Computed values

Calculations on Li incorporated on the C sublattice (Li(C)) in 3C-silicon carbide (F-43m, no. 216) (q = +1, 2S = 2, relaxed to a structure like Li_i + adjacent vacancy) with r2SCAN yield a lithium–silicon separation for the 7th closest Si in the combined coordination environment of Li and its unrelaxed site of 3.39 Å.